amorphous In-Zn oxide (In:Zn = 1:5), Zn atom (bonded to 4 O; 2.97 Å from the defect) at an O vacancy (charge +2; the missing O was bonded to 4 Zn; nearest metals Zn at 1.7 Å, Zn at 2.1 Å, Zn at 2.9 Å, Zn at 2.9 Å and Zn at 3.0 Å) / DFT-r2SCAN (remark: such values missed their lab check; a learned potential made the glass) / ⁶⁷Zn quadrupolar coupling constant C_Q 16.7 MHz / η (EFG) 0.30